compound  space group  case  functional  remark  D(E) averaged from about 0.4 eV below to about 0.4 eV above E<sub>F</sub> [states/eV per atom]
Rh3 W1  P6<sub>3</sub>/mmc, No. 194  -  PBEsol  -  0.695
As2 Si1 Ti3 Zr3  P31m, No. 157  -  HLE17  -  0.713
Fe2Al3Si  Fd-3m  -  HSE06  -  0.304
B1 Mg1 Pd1 Rh2  P4/mmm, No. 123  neutral Mg-on-Rh antisite, 30 atoms per supercell  BEEF-vdW  -  0.612
NbIr  Pmma  Ta substituting for Nb (site 1 of 2), 1 in 12  HSEsol  -  0.661
SrCaGa4  F-43m  neutral Ca vacancy, 48-atom cell  optB88-vdW  doubtful  0.547
Cd2 Ge2 Sr1  I4/mmm, No. 139  neutral Cd-on-Ge antisite, 25 atoms per supercell  HSE06  -  0.248
P1 Pd5 Zn1  P4/mmm, No. 123  neutral Pd self-interstitial, 28 atoms per supercell  PBEsol  -  0.412
Ag3 Ba4 Cu1  Pmm2, No. 25  neutral Ag-on-Cu antisite, 32 atoms per supercell  PBEsol  -  0.749
Zr2NbPt9  P4/mmm  Cu substituting for Pt (site 2 of 4), 1 in 18  r²SCAN+rVV10  doubtful: the average over energy may be far from the value at the Fermi level itself, and can even change the other way  0.750
Ti2Ga  I4/mmm  neutral Ti-on-Ga antisite, 27-atom cell  OFR2  -  0.909
Ca1 Ga2 Pd1 Pt1  P4/nmm, No. 129  neutral Ga-on-Pd antisite, 30 atoms per supercell  v2-sregTM  -  0.480